Computed values

CuYP2S6 monolayer isostructural with monolayer CuInP2S6, uniform polarization reversal at fixed lattice, at the transition state / r2SCAN+rVV10 (remark: not checked against measurements) / length of the shortest Cu–S bond at the 6-coordinated Cu site 2.35 angstrom / largest Cu–S interatomic distance for Cu with 6 neighbours 3.05 angstrom / length of the shortest Y–S bond at the 6-coordinated Y site 2.74 angstrom / largest Y–S interatomic distance for Y with 6 neighbours 2.77 angstrom